Simulation summary

Al₁₆Gd₁₂La₄O₄₇ (space group Pm) by r²SCAN → energy above the convex hull of competing phases 26 meV per atom, cohesive energy per atom 6.77 eV per atom